Simulation summary

## clean Ge(111)-2×2 with adatoms, neutral Se atom on Ge's site, 1.66 nm² cell
rev-vdW-DF2//r2SCAN+rVV10 results
remark: r2SCAN+rVV10 missed its lab check
segregation energy from layer 6 to a threefold site in the outermost layer, negative if favored: -1.74 eV
subsurface segregation energy from layer 6 to layer 3, negative if favored: -0.92 eV